DFT results

A substitutional Er impurity at the Ge site in triclinic ordered GeSe0.75S0.25 (space group P-1, no. 2) (ordered alloy, 2i site coordinated by 1 S and 2 Se, mean distance 2.53 Å) was studied in r²SCAN+rVV10, where its nearest-neighbour distance dNN of Er (neighbour: S), charge +1 equals 2.72 angstrom and its off-centre displacement of the Er atom at charge +1 equals 0.48 angstrom.